Computed values

formula & case & functional & remark & frequency of the lowest phonon-scattering resonance, sharp or broad, determined from scattering phase shifts [THz] \\
\hline
3C-silicon carbide & Sr atom occupying a Si lattice site, charge +2, 2 unpaired electrons & r2SCAN + T-matrix & not checked against measurements; the defect's scattering is probably a little low; a charged defect's resonance can depend on the cell's size; leaves out scattering by the defect's spin or reorientation & 3.3 \\